Formula & Symmetry & System & Theory & Electronic density of states near the Fermi level (within about 0.4 eV) [states/eV per atom] \\
\hline
SnSi$_4$CGe$_4$ & Cm & neutral Si-site vacancy (V$_\text{Si}$) (site 3 of 4), 30-atom simulation cell & DFT-LDA & 0.155 \\